PBEsol + defect scattering theory predicts that a pair made of O in an interstitial position and a Hf vacancy defect (O_i–Vac_Hf) in HfSi2 (hafnium disilicide) [No. 63] (remark: not checked against measurements; another form may be the real one; another form has nearly the same energy) has a residual resistivity in the dilute limit (averaged over directions) of 74.1 μΩ cm per at.%.
r2SCAN-D4//ωB97X-D3(BJ) gives the gas-phase conversion of TiBr2Cl2 to TiBrCl3 via protonolysis by HCl with release of HBr (remark: the same calculation in ωB97M-V missed its lab check on activation energies) an activation enthalpy at 298 K (from separated reactants, singlet path) of 38.8 kJ/mol.
r2SCAN gives an O atom (bonded to 1 In, 1 Ga and 2 Zn; 3.32 Å from the defect) at an O vacancy (charge +2; the missing O was bonded to 1 In and 3 Zn; nearest metals Zn at 2.2 Å, Zn at 2.2 Å, Zn at 2.3 Å, In at 2.4 Å and Zn at 3.0 Å) in amorphous indium gallium zinc oxide with an atomic ratio of In:Ga:Zn = 1:3:6 (remark: not checked against measurements; a learned potential made the glass; includes a lasting rearrangement of the glass; without the cell's charged background, about 0.2 eV higher per unit of positive charge; with the core hole its sign may differ) an initial-state O 1s binding-energy shift (relative to its element's mean in the defect-free film) of 0.51 eV and an initial-state O 1s binding-energy shift (relative to the same atom without the defect) of -0.06 eV.
PBEsol on HSE06 geometries predicts that a pair made of a substitutional C impurity at the N site and a Si antisite on the N site (CN–SiN) in β-silicon nitride (charge -1, spin 1/2, on the N site with 3 Si at a mean 1.73 Å and the N site with 3 Si at a mean 1.73 Å, about C1 symmetry, nucleus: Si with 3 N at 1.73 to 1.74 Å and 1 Si at 2.19 Å, 3.55 Å from the atom with the most spin) (remark: this charge is never the stable one) has a net spin on the atom (in its Voronoi cell) of 0.020 electrons.
HSE06-D3(BJ)//r2SCAN+rVV10 with a ωB97M-V cluster correction gives the reaction Si-H* + BMe3 → Si-BMe2* + CH4 (ligand exchange on a hydrogen-ended surface) on H:Si(100)-2×1 with both atoms of every dimer singly terminated (A_cell = 1.18 nm²) (remark: not checked against measurements) an adsorption energy before reaction (negative if bound) of -0.34 eV, a reaction energy (from the separated reactants to the separated products) of -0.18 eV, a reaction energy (from the separated reactants to the adsorbed products, before desorption) of -0.33 eV and a desorption energy of the gaseous product of 0.15 eV.
ωB97X-D3(BJ) predicts that the gas-phase protolysis HfH3Cl + H2 → HfH4 + HCl has a reaction entropy at 298 K and 1 bar of 8.9 J/(mol K) and a zero-point contribution to the reaction enthalpy of 1.8 kJ/mol.
HSE06 gives wurtzite ZnS doped with 16.7% Cd on the cation sites (fully relaxed, single Zn40Cd8S48 SQS) (remark: not checked against measurements) a longitudinal sound speed along c at open circuit of 5.61 km/s.
HSE06 on r2SCAN geometries gives Nb_i in amorphous Si3N4 (Fermi level in the centre of the gap) (remark: not checked against measurements; a learned potential made the glass; the guest binds to a flaw of the glass in some cells) a most stable charge state of 1 e.
harmonic transition-state theory on rev-vdW-DF2 predicts that AlFI2(a) → AlI2(a) + F(a) on the Al-terminated (100) face of NiAl (remark: this method missed its lab check on barriers; an adsorbate has partly split) has a log10 of the backward rate constant in s⁻¹ (300 °C, per site at unit coverages) of 7.5.
r2SCAN gives Re diffusion via vacancies in Pd2Si (palladium silicide) [No. 189] (substitutional on the Pd site, paired with V_Pd) a Bader charge of Re (at the transition state) of -0.31 e, a magnetic moment of Re (at the transition state) of 0.99 μB, a relaxation volume (at the transition state) of -0.2 Å³, a shortest Re-Si distance (at the transition state) of 2.36 Å and a shortest Re-Pd distance (at the transition state) of 2.81 Å.
DD-PBE0 on HSE06 geometries predicts that a pair made of a substitutional Ge impurity at the Al site and a substitutional N impurity at the O site (GeAl–NO) in alpha-alumina (charge +1, spin 1/2, about C1 symmetry, nucleus: Al with 5 O at 1.82 to 1.98 Å and 1 N at 2.05 Å, 2.05 Å from the atom with the most spin) (remark: the sign means little, as η is near 1) has a quadrupole coupling eQVzz/h of ²⁷Al of -3.72 MHz.
binary-encounter-Bethe (BEB) theory on Hartree-Fock orbitals with an ωB97M-V threshold predicts that gaseous As(iPr)3 (name: triisopropylarsine) (remark: this method missed its lab check) has a peak total electron-impact ionization cross section of 28.3 Å².
binary-encounter-Bethe (BEB) theory on G0W0 levels//ωB97X-D3(BJ) predicts that gaseous FCO (name: fluoroformyl radical) (remark: this method missed its lab check) has a peak total electron-impact ionization cross section of 4.08 Å².
r2SCAN+rVV10 gives a single Y adatom on Al(111) a distance to the nearest Al atom (at its lowest site) of 2.63 Å, a height above the clean surface's outermost atom (at its lowest site) of 2.02 Å and a magnitude of its Hirshfeld spin moment (at its lowest site) of 0.00 μB.
RPBE//rev-vdW-DF2 gives CHC(C)CHCHC adsorbed on Al-terminated Ni2Al3(10-11) (remark: the same calculation in rev-vdW-DF2 missed its lab check) a formation energy (against CH4(g) and H2(g)) of 8.72 eV.
r2SCAN on HSE06 geometries gives a pair made of B at a substitutional site and S at a substitutional site (BC–SC) in diamond (carbon) (charge 0, spin 1/2, about Cs symmetry, nucleus: B with 3 C at 1.55 to 1.56 Å and 1 S at 1.72 Å, part of the defect, 1.72 Å from the atom with the most spin) (remark: in a test radical the isotropic part was over 25% off the all-electron value) an isotropic ¹¹B hyperfine coupling a of -8.91 MHz and an axial ¹¹B hyperfine coupling b (A∥ = a + 2b) of 0.67 MHz.
PBEsol molecular dynamics predicts that one impact of a neutral 50 eV Ar atom on bare (110) face of W (normal incidence, impact parameters 1.57 Å and 1.69 Å to two topmost W atoms, T = 0 K) (remark: not checked against measurements; one trajectory, not a mean) has a number of the slab's bonds left broken of 0.00.
r2SCAN+rVV10 predicts that a lone Hf ad-atom on Mg(0001) (remark: this method missed its lab check on barriers; the adatom is partly embedded, or the surface buckles under it) has a hopping diffusion barrier in the easiest direction of 0.066 eV.
transition-state theory on r2SCAN+rVV10 with PBEsol's prefactor predicts that a lone Sb ad-atom on Pd(100) (remark: this method missed its lab check on barriers; the slab's magnetism may be an artefact) has a rate per path of hopping in the easiest direction (25 °C) of 5.2e-09 s⁻¹, a rate per path of hopping in the easiest direction (100 °C) of 7.8e-05 s⁻¹, a rate per path of hopping in the easiest direction (250 °C) of 4.5 s⁻¹ and a rate per path of hopping in the easiest direction (400 °C) of 2000 s⁻¹.
r2SCAN predicts that an O atom (bonded to 3 In; to 4 In without the defect; 2.71 Å from the defect) at an O vacancy (charge +2; the missing O was bonded to 4 In; nearest metals In at 2.3 Å, In at 2.5 Å, In at 2.7 Å, In at 2.8 Å and Zn at 3.1 Å) in amorphous ternary oxide containing indium and zinc in a mole ratio of 1 to 1 (remark: not checked against measurements; a learned potential made the glass; includes a lasting rearrangement of the glass; without the cell's charged background, about 0.2 eV higher per unit of positive charge; with the core hole its sign may differ) has an initial-state O 1s binding-energy shift (relative to its element's mean in the defect-free film) of 0.60 eV and an initial-state O 1s binding-energy shift (relative to the same atom without the defect) of 0.47 eV.
harmonic transition-state theory on rev-vdW-DF2 predicts that CO dissociation to C* + O* on Co/Si-terminated CoSi(100) at 3.4 CO nm⁻² precoverage (slab cell with a surface area of 1.17 nm²) (remark: this method missed its lab check on clean surfaces' barriers) has a log10 of the forward rate constant in s⁻¹ (200 °C) of -15.9, a log10 of the forward rate constant in s⁻¹ (300 °C) of -11.0, a log10 of the forward rate constant in s⁻¹ (400 °C) of -7.6 and a log10 of the reaction probability per collision from the gas (300 °C, if the layer doesn't block it) of -8.9.
binary-encounter-Bethe (BEB) theory on Hartree-Fock orbitals with an ωB97M-V threshold gives gaseous BH(iPr)2 (name: diisopropylborane) (remark: this method missed its lab check) a peak total electron-impact ionization cross section of 18.4 Å².
r2SCAN predicts that V_O near the orthorhombic HfO2(100)/amorphous SiO2 interface (1.8 Å into the orthorhombic HfO2 from interface 2, total charge +1, reaction: H in the O vacancy → the vacancy + H on a nearby anion) (remark: one path at one site in one model; only H's modes are counted; not checked against measurements) has a zero-point correction to the forward barrier (with hydrogen) of -0.050 eV, a zero-point correction to the forward barrier (with deuterium) of -0.035 eV, a zero-point correction to the reverse barrier (with hydrogen) of -0.166 eV, a zero-point correction to the reverse barrier (with deuterium) of -0.117 eV, a zero-point correction to the reaction energy (with hydrogen) of 0.116 eV and a zero-point correction to the reaction energy (with deuterium) of 0.082 eV.
r2SCAN+rVV10 predicts that the reaction Zn-O + HF → Zn-F + H-O of one molecule with one Zn-O bond in amorphous Zn2SiO4 (at one 2.05 Å bond picked as typical, with the attacked Zn bonded to 4 O, and the leaving O to 1 Si and 2 Zn at angles of 104° and 116° to the bond, with the molecule beside it, before it reacts) (remark: a learned potential made the glass) has a Bader charge of the attacked Zn of 1.36 e, a Bader charge of the leaving O of -1.48 e, a Bader charge of the molecule's F of -0.81 e and a Bader charge of the transferred H of 0.74 e.